First-principles data

ordered PbTe0.5Se0.5 in #123 by PBE (remark: doubtful: the cell and its end members may not have kept one structure) => ΔH_mix relative to PbSe (Fm-3m) and PbTe (Fm-3m) 30.98 meV/atom
ordered PbTe0.75Se0.25 in #221 by LDA (remark: doubtful: the cell and its end members may not have kept one structure) => ΔH_mix relative to PbSe (Fm-3m) and PbTe (Fm-3m) 24.34 meV/atom